Calculated properties

| Formula | Symmetry | Functional | Remark | Result |
|---|---|---|---|---|
| LaNO2Y2 | P-3m1 | MACE-MPA-0 (machine-learned potential) | - | elastic constant C44 80.63 GPa; Poisson's ratio (Hill average) 0.257; longitudinal speed of sound in a polycrystal 6.049 km/s; transverse speed of sound in a polycrystal 3.460 km/s; elastic Debye temperature 462.6 K |
| BaBiBrCa | R-3m | PET-OMat-S (machine-learned potential) | - | elastic constant C44 16.07 GPa; Poisson's ratio (Hill average) 0.294; longitudinal speed of sound in a polycrystal 2.939 km/s; transverse speed of sound in a polycrystal 1.589 km/s; elastic Debye temperature 153.4 K |
| GeLi2RaSe4 | I-42m | PET-MAD-S 1.6 (machine-learned potential) | - | elastic constant C44 17.08 GPa; Poisson's ratio (Hill average) 0.328; longitudinal speed of sound in a polycrystal 3.568 km/s; transverse speed of sound in a polycrystal 1.804 km/s; elastic Debye temperature 199.6 K |
| Ag2As2BaCa | P-3m1 | BEEF-vdW | - | elastic constant C44 24.15 GPa; Poisson's ratio (Hill average) 0.255; longitudinal speed of sound in a polycrystal 3.724 km/s; transverse speed of sound in a polycrystal 2.135 km/s; elastic Debye temperature 238.4 K |
| GeGaAsS | P3m1 | PET-OMAD-S+D3(BJ) (machine-learned potential) | - | elastic constant C44 22.40 GPa; Poisson's ratio (Hill average) 0.217 |
| AgCuRb2Te2 | P-6m2 | PET-MAD-S 1.6+D3(BJ) (machine-learned potential) | - | elastic constant C44 15.54 GPa; Poisson's ratio (Hill average) 0.246; longitudinal speed of sound in a polycrystal 3.204 km/s; transverse speed of sound in a polycrystal 1.858 km/s; elastic Debye temperature 193.7 K |
| Na3P2SbSr3 | P-62m | PET-OMAD-S (machine-learned potential) | - | elastic constant C44 29.21 GPa; Poisson's ratio (Hill average) 0.201; longitudinal speed of sound in a polycrystal 4.414 km/s; transverse speed of sound in a polycrystal 2.701 km/s; elastic Debye temperature 297.5 K |
| Al2Ga3N4P | R3m | PET-OMAD-S (machine-learned potential) | - | elastic constant C44 73.70 GPa; Poisson's ratio (Hill average) 0.284; Vickers hardness (empirical estimate) 11.69 GPa; longitudinal speed of sound in a polycrystal 7.403 km/s; transverse speed of sound in a polycrystal 4.066 km/s; elastic Debye temperature 582.8 K |
| LiSrSb | P4/nmm | PET-MAD-S 1.6 (machine-learned potential) | - | elastic constant C44 33.39 GPa; Poisson's ratio (Hill average) 0.192; longitudinal speed of sound in a polycrystal 4.081 km/s; transverse speed of sound in a polycrystal 2.520 km/s; elastic Debye temperature 273.4 K |
| Ta2TiN3 | P-62c | PET-OMat-S (machine-learned potential) | - | elastic constant C44 166.1 GPa; Poisson's ratio (Hill average) 0.251; longitudinal speed of sound in a polycrystal 6.610 km/s; transverse speed of sound in a polycrystal 3.811 km/s; elastic Debye temperature 563.4 K |
| InLaYZn | F-43m | PBEsol+SOC | - | elastic constant C44 42.56 GPa; Poisson's ratio (Hill average) 0.297; longitudinal speed of sound in a polycrystal 3.837 km/s; transverse speed of sound in a polycrystal 2.063 km/s; elastic Debye temperature 231.9 K |
| NbVW2 | Fm-3m | DFT-LDA | - | elastic constant C44 67.71 GPa; Poisson's ratio (Hill average) 0.356; longitudinal speed of sound in a polycrystal 5.167 km/s; transverse speed of sound in a polycrystal 2.444 km/s; elastic Debye temperature 332.2 K |
| GaPd2SrZn | I-4m2 | PET-OMAD-S (machine-learned potential) | - | elastic constant C44 29.62 GPa; Poisson's ratio (Hill average) 0.380; longitudinal speed of sound in a polycrystal 3.858 km/s; transverse speed of sound in a polycrystal 1.700 km/s; elastic Debye temperature 212.0 K |
| LaSSeY | R3m | PET-MAD-S 1.6 (machine-learned potential) | - | elastic constant C44 56.98 GPa; Poisson's ratio (Hill average) 0.309; longitudinal speed of sound in a polycrystal 4.766 km/s; transverse speed of sound in a polycrystal 2.506 km/s; elastic Debye temperature 286.0 K |
| RhTi3 | Fm-3m | HSE06 hybrid DFT | not the ground state | elastic constant C44 64.67 GPa; largest spin moment on one atom 1.586 μB; Poisson's ratio (Hill average) 0.289; longitudinal speed of sound in a polycrystal 6.296 km/s; transverse speed of sound in a polycrystal 3.432 km/s; elastic Debye temperature 455.2 K |
| In3PAsSb | P3m1 | PET-OMAD-S (machine-learned potential) | - | elastic constant C44 19.95 GPa; Poisson's ratio (Hill average) 0.310; Vickers hardness (empirical estimate) 3.383 GPa; longitudinal speed of sound in a polycrystal 3.881 km/s; transverse speed of sound in a polycrystal 2.035 km/s; elastic Debye temperature 219.9 K |
| GaB3As3Sb | P3m1 | DFT-LDA | - | elastic constant C44 66.66 GPa; Poisson's ratio (Hill average) 0.224; Vickers hardness (empirical estimate) 11.34 GPa; longitudinal speed of sound in a polycrystal 6.091 km/s; transverse speed of sound in a polycrystal 3.634 km/s; elastic Debye temperature 471.5 K |
| AgAuSc2 | P4/mmm | MACE-MPA-0 (machine-learned potential) | - | elastic constant C44 45.90 GPa; Poisson's ratio (Hill average) 0.297; longitudinal speed of sound in a polycrystal 3.944 km/s; transverse speed of sound in a polycrystal 2.119 km/s; elastic Debye temperature 259.0 K |
| C4MoSiTi2 | P3m1 | PET-OMat-S (machine-learned potential) | - | elastic constant C44 52.07 GPa; Poisson's ratio (Hill average) 0.367; longitudinal speed of sound in a polycrystal 7.446 km/s; transverse speed of sound in a polycrystal 3.415 km/s; elastic Debye temperature 493.3 K |
| AgBS2 | I-42d | r2SCAN meta-GGA | - | elastic constant C44 17.16 GPa; highest zone-centre vibration of the computed cell 647.0 cm⁻¹; Poisson's ratio (Hill average) 0.384; longitudinal speed of sound in a polycrystal 5.303 km/s; transverse speed of sound in a polycrystal 2.298 km/s; elastic Debye temperature 306.0 K |
| CdS5Zn4 | R3m | Stillinger-Weber (force field) | - | elastic constant C44 24.91 GPa; Poisson's ratio (Hill average) 0.336; longitudinal speed of sound in a polycrystal 5.265 km/s; transverse speed of sound in a polycrystal 2.617 km/s; elastic Debye temperature 318.3 K |
| CuN2P | I-42d | PET-OMAD-S (machine-learned potential) | - | elastic constant C44 113.3 GPa; Poisson's ratio (Hill average) 0.306; longitudinal speed of sound in a polycrystal 8.033 km/s; transverse speed of sound in a polycrystal 4.245 km/s; elastic Debye temperature 668.2 K |
| ZrNi5As | P4/mmm | PET-OMat-S (machine-learned potential) | - | elastic constant C44 65.56 GPa; Poisson's ratio (Hill average) 0.345; longitudinal speed of sound in a polycrystal 5.373 km/s; transverse speed of sound in a polycrystal 2.615 km/s; elastic Debye temperature 369.0 K |
| Hg4SeTe3 | P-4m2 | DFT (PBEsol) | - | elastic constant C44 20.16 GPa; Poisson's ratio (Hill average) 0.358; longitudinal speed of sound in a polycrystal 2.806 km/s; transverse speed of sound in a polycrystal 1.320 km/s; elastic Debye temperature 137.9 K |